Calculated properties

Mg₄ZnSe₂Te₃ [I4̄m2]; DFT (LDA); calculated band gap 1.45 eV
Ga₇P₃As₂Sb₂ [R3m], [112̄0]–[0001] shear strain: +3.6%; HISS; calculated band gap 0.68 eV
CuCN2 [Cmcm]; DFT (PBEsol) (remark: doubtful: the cells may be in different spin or electronic states, so their differences needn't come from the stated change); calculated band gap 0.00 eV
Al3P2As [Imm2], +1.5% biaxial strain in the (100) plane, other dimensions held; DFT (PBEsol); calculated band gap 1.30 eV
GaBiO₃ [Pcca], biaxially strained by +1.5% in the (010) plane; hybrid DFT (HSE06); calculated band gap 3.08 eV
HgZn₂AgMg₂ [C2/m]; rSCAN; calculated band gap 0.00 eV
Rb₂PoBr₆ [I4/m]; DFT (PBEsol); calculated band gap 2.55 eV
Y2ScCu2AgO6 [C2]; B1WC; calculated band gap 3.73 eV